r2SCAN meta-GGA predicts that V2ReSi (space group Ama2) has a ratio of absorption cross-section to particle volume for a small sphere suspended in water at wavelengths of 400 to 700 nm of 8.4 μm²/μm³ and a ratio of absorption cross-section to particle volume for a small sphere suspended in water at wavelengths of 700 to 1350 nm of 3.2 μm²/μm³. r2SCAN meta-GGA predicts that Ba5Mo2N7 (space group P-1) has a calculated volume deformation potential of the minimum direct band gap of 0.16 eV and a modulus of hydrostatic compression of 60.4 GPa. r2SCAN meta-GGA gives Ba2La3Sn4 (space group P2_1/c) (remark: metallic, and in good metals electrons carry most of the heat) a B/G of 1.64, a longitudinal acoustic velocity of 3.59 km s⁻¹, a transverse acoustic velocity of 2.08 km s⁻¹, an average sound velocity of 2.31 km s⁻¹, a θ_D of 207 K and a lower limit of lattice thermal conductivity of 0.39 W/m·K. r2SCAN+rVV10 predicts that C15H12BrN3O (space group P2_1) has a C 2p PDOS per atom integrated over occupied states of 2.8, an occupied C 2p band centre relative to the VBM of -4.39 eV, a H 1s PDOS per atom integrated over occupied states of 0.7, an occupied H 1s band centre relative to the VBM of -5.27 eV, an O 2p PDOS per atom integrated over occupied states of 4.6 and an occupied O 2p band centre relative to the VBM of -3.21 eV.